DFT results

- CuAu-type InGaAs2, sodium interstitial, atomically ordered alloy, minimum-energy site along the migration pathway: HSE (remark: a rival form or path lies close; not checked against measurements) relaxation volume of the defect with charge +1, electron chemical potential at the VBM 17.0 Å³, defect relaxation volume in charge state +1 at E_F = E_CBM 33.7 Å³
- wurtzite AlN (P63mc), Ge on Al's site next to a vacancy of Al, in its lowest form at each charge: DD-r2SCAN (remark: not checked against measurements) relaxation volume of the defect with charge -2, electron chemical potential at the VBM 5.6 Å³, defect relaxation volume in charge state -2 at E_F = E_CBM -8.5 Å³, linear strain dependence of the formation energy under in-plane biaxial tension on (001), defect charge -2, Fermi level pinned at the valence band edge -386 meV/%, rate of change of the formation energy with uniaxial-stress tensile strain along [100], q = -2, Fermi energy at the valence band edge, lowest value over orientations -139 meV/%, max. dE_f/dε over orientations (uniaxial stress ∥ [100], tensile ε > 0, q = -2, E_F = E_VBM) -137 meV/%
- hexagonal lanthanum sesquioxide, tin interstitial, most stable configuration on the diffusion path: HSE (remark: a rival form or path lies close; not checked against measurements) relaxation volume of the defect with charge +4, electron chemical potential at the VBM 35.8 Å³, defect relaxation volume in charge state +4 at E_F = E_CBM 39.1 Å³
- monoclinic ZrO2 (P21/c), Ge on Zr's site next to a vacancy of O, in its lowest form at each charge: DD-r2SCAN (remark: not checked against measurements) defect relaxation volume for q = 0 3.1 Å³, biaxial strain coefficient of the formation energy, (001) plane, tensile strain positive, charge state q = 0 -21 meV/%, formation energy change per unit tensile strain under [100] uniaxial stress, defect charge 0 9 meV/%